First-principles data

compound	symmetry	system	theory	density of states within about 0.4 eV of the Fermi energy [states/eV per atom]
Mg2RhAl4Ge2	C2/m	neutral Al vacancy (VAl), 36-atom cell	MS-PBEl	0.211